an O vacancy near the interface of SiO2 on Ge(001), 0.7 Å into the amorphous SiO2 from interface 2, at a site bonded to 1 Ge + 1 Si by DFT (r2SCAN) (remark: one site in one model; one charge is only metastable; the same calculation in HSE06 missed its lab check) => Et − Ev (+2/+1), Ge -0.50 eV, Et − Ev (+2/0), Ge -1.15 eV, Et − Ev (+1/0), Ge -1.80 eV
H_i in the interfacial region of HfO2 on Ge(001), d = 7.0 Å into Ge from interface 1, upper HfO2/Ge(001) face, 2-fold Ge coordination for q = +1, 1-fold for q = -1 by TASK (remark: one site in one model; a metastable level in HSE06; the same calculation in HSE06 missed its lab check) => Et − Ev (+1/0), Ge 0.46 eV, Et − Ev (0/-1), Ge 0.24 eV
H_i in the interfacial region of GeO2 on Ge(110), 7.7 Å deep in the Ge from interface 1, bonds to 2 Ge at charge +1 vs. 1 Ge at charge -1 by DFT (r2SCAN) (remark: one site in one model; its depth differs with its charge; the same calculation in HSE06 missed its lab check) => Et − Ev (+1/-1), Ge 0.19 eV
H_i in the interfacial region of Al2O3 on Ge(001), within amorphous Al2O3, 0.0 Å from interface 2 (Ge (001), lower face, against Al2O3), bonding to 1 O for Q = +1 and to 1 Ge for Q = -1 by TASK (remark: one site in one model; its depth differs with its charge; the same calculation in HSE06 missed its lab check) => Et − Ev (+1/-1), Ge 0.61 eV
interstitial H near the interface of pseudomorphic Ge on Si(001), 0.0 Å into the Si from interface 1, bonded to 1 Ge + 1 Si at charge +1, bonded to 1 Si at charge -1 by hybrid DFT (HSE06) (remark: one site in one model; one charge is only metastable; this method missed its lab check) => Et − Ev (+1/-1), Ge -0.10 eV, EC − Et (+1/-1, Ge) 0.55 eV, Et − Ev (+1/-1), Si 0.86 eV, EC − Et (+1/-1, Si) 0.26 eV, Et − Ev (0/-1), Ge -0.33 eV, EC − Et (0/-1, Ge) 0.78 eV